First-principles data

When InGaAl2As3Sb (P1) (1 + 1 superlattice) is calculated with DFT (PBE), the mean electron effective mass is 0.07 electron masses.

When NiPtFe₂ (P4/mmm) (3:3 superlattice) is calculated with LDA (VWN), the net magnetic moment is 1.61 μB per atom.